At the B2GP-PLYP-D3(BJ)//ωB97X-D3(BJ) level, the gas-phase dissociation InMe(OMe)2 → In(OMe)2 + CH3 (remark: not checked against measurements) shows a bond dissociation energy at 0 K of 2.54 eV.
According to r²SCAN-D4//ωB97X-D3(BJ), the gas-phase dissociation SiEt(NMe2)2 → Si(NMe2)2 + C2H5 (remark: not checked against measurements) has a bond dissociation energy at 0 K of 1.61 eV.
According to ωB97M-V//ωB97X-D3(BJ), Al(OAc)3(g) dissociating to Al(OAc)2(g) and OAc(g) (remark: not checked against measurements) has a bond dissociation energy at 0 K of 6.20 eV.
At the CCSD(T)//ωB97X-D3(BJ) level, the unimolecular decomposition of InFI2(g) to InFI(g) and I(g) (remark: not checked against measurements) shows a bond dissociation energy at 0 K of 2.55 eV.
According to B2GP-PLYP-D3(BJ)//ωB97X-D3(BJ), the gas-phase dissociation Rh(PF3) → Rh + PF3 (remark: not checked against measurements; a ground state's spin is unsure; an atom's spin-orbit lowering may be too small) has a bond dissociation energy at 0 K of 2.38 eV.
According to ωB97M-V//ωB97X-D3(BJ), the gas-phase dissociation GeMe3(NC4H8) → GeMe3 + NC4H8 (ligand: pyrrolidino) (remark: not checked against measurements) has a bond dissociation energy at 0 K of 3.22 eV.
According to ωB97M-V//ωB97X-D3(BJ), the gas-phase dissociation MoCl(OEt) → MoCl + OEt (remark: not checked against measurements; a structure keeps a stray imaginary mode) has a bond dissociation energy at 0 K of 3.51 eV.
At the r²SCAN-D4//ωB97X-D3(BJ) level, the gas-phase dissociation ZrMeCl2 → ZrMeCl + Cl (remark: not checked against measurements; a ground state's spin is unsure) shows a bond dissociation energy at 0 K of 5.37 eV.